LAK on r2SCAN geometries gives a Zn atom (neighbours O at 1.92, 1.99, 2.05 and 2.06 Å; nearest metal Ga at 2.76 Å; 2.27 Å from the defect) at interstitial H (charge +1; as a hydroxyl; nearest metals Zn at 2.3 Å, Zn at 2.3 Å, Zn at 2.5 Å, In at 2.6 Å and Ga at 2.9 Å) in InGaZnO₄ (amorphous) (remark: such values missed their lab check; a learned potential made the glass) a ⁶⁷Zn NMR quadrupolar coupling parameter C_Q of 22.4 MHz and a quadrupolar asymmetry parameter ηQ of 0.54.